Computed values

hafnon (hafnium silicate)
functional: DFT (r2SCAN)
density: 6.97 g/cm³
energy above competing phases: -41 meV/atom
cohesive energy: 7.19 eV/atom
lab value: density 6.976 g/cm³ (hafnon, zircon type, from X-ray cell)

Au2 Sc1 Ta2 (I4/mmm)
functional: DFT (r2SCAN)
density: 14.27 g/cm³
energy above competing phases: 280 meV/atom
cohesive energy: 5.60 eV/atom
states at Fermi level: 0.83 per eV per atom

Li2CaMgF6 (R-3)
functional: DFT (r2SCAN)
density: 2.72 g/cm³
cohesive energy: 4.87 eV/atom

BaLa3Fe4O12 (Cm)
functional: r²SCAN+U
density: 6.59 g/cm³
energy above competing phases: 21 meV/atom
states at Fermi level: 0.09 per eV per atom

Li1 Pt1 Sn1 Y1 (F4̄3m)
functional: DFT-PBE
density: 8.89 g/cm³
cohesive energy: 4.54 eV/atom

Cs2 O2 Pb1 (P1̄)
functional: r²SCAN+rVV10
density: 6.04 g/cm³
energy above competing phases: -15 meV/atom
cohesive energy: 3.48 eV/atom

DyB₃O₆ (dysprosium metaborate) (P1)
functional: r²SCAN+rVV10
density: 4.43 g/cm³

tetragonal CsAgCl₂
functional: r²SCAN+rVV10
density: 4.25 g/cm³
energy above competing phases: -7 meV/atom
cohesive energy: 3.16 eV/atom